At the r2SCAN+rVV10 level, the reaction O-AlMeCl* + H → O-AlCl(CH2)* + H2 (hydrogen abstraction by a radical; following O-H* + AlMe2Cl → O-AlMeCl* + CH4; the grafted Al is bonded to one O and one OH of the surface) on low-cristobalite SiO<sub>2</sub>(101) carrying 4.9 single (Q³) SiOH groups per 100 Å² (slab area 1.63 nm² per cell) (remark: not checked against measurements; no other adsorption site was searched) shows an adsorption energy before reaction (negative if bound) of -0.08 eV.